Computed values

Ta2O5 (amorphous), reaction Ta-O + HCl → Ta-Cl + H-O of one molecule with one Ta-O bond, one typical scissile bond of 1.93 Å in the bare host, first coordination shell of the Ta to be attacked: 5 O, of the leaving O: 2 Ta subtending 135° by r2SCAN+rVV10 (remark: a learned potential made the glass) -> net charge on the attacked Ta by Bader partitioning 2.91 e, leaving O Bader charge -1.18 e